DFT results

| Formula | System | Method | Remark | Ta 4f7/2 relative binding energy (substrate line set to zero) [eV] |
|---|---|---|---|---|
| distorted cubic TaN(100) without adsorbates | surface Ta atom (bonded to 5 N, and to F of the adsorbate; 0.6 Å below the adsorbate-free surface's top heavy atom; one of 3 alike) beside intact adsorbed WF6, adsorption density 0.65 nm⁻² | RPBE ΔSCF on r2SCAN+rVV10 geometries | its lab check passed, but had no case like this; the thin slab distorts; the surface is metastable, as it has a lower form; a lower magnetic state wasn't used; the slab is probably too thin, so it may be 0.4 eV off; a bond of the surface opens | 0.05 |